{"compound": "monoclinic AlFeBi2O6", "space_group": "C2/m", "method": "SCAN", "remark": "doubtful: it includes the strain energy of another functional's geometry", "energy of formation [eV per atom]": -1.75}